* W2HfC3 (P-3m1): AM05 volume per atom 10.7 Å^3/atom